{"compound": "N_O near the a-HfO2/a-InGa3Zn2O8 interface", "system": "d = 1.9 Å from interface 1 into a-HfO2, first shell 3 Hf / 1 Zn", "method": "TASK", "remark": "one site in one model; a metastable level in HSE06; includes a wider rearrangement of the stack; the same calculation in HSE06 missed its lab check", "E_t − E_v (+2/+1), a-InGa3Zn2O8 [eV]": 1.42, "E_t − E_v (+1/0), a-InGa3Zn2O8 [eV]": 1.94}